With DFT (r2SCAN), we obtain for the N-terminated rock-salt TaN(111) / MnP-type NiSi(010) junction (listed bottom to top, common cell with 10:3 surface unit cells, peak strain 1.7%, successive crystals' close-packed directions rotated 7°) (remark: an idealized interface) an area-normalized net Bader charge of the bottom TaN slab of -5.8 e/nm² and a net Bader charge per area of the upper NiSi of 5.8 e/nm².
Calculations on the B1-TaN(111)/fcc-Cu(111) interface with Ta-terminated TaN (listed bottom to top, common cell with 9:13 surface unit cells, peak strain 1.2%, successive crystals' close-packed directions rotated 14°) with DFT (r2SCAN) (remark: an idealized interface) yield an area-normalized net Bader charge of the bottom TaN slab of 4.5 e/nm² and a net Bader charge of the upper Cu normalised to interface area of -4.5 e/nm².